compound, space group, functional, volume that the moments add [%], magnetic deformation [%]
half-Heusler FeSbTi, -, r2SCAN+rVV10, 5.12, 0.98
Fe5Al4Si, P4/mmm, r2SCAN, 7.85, 5.47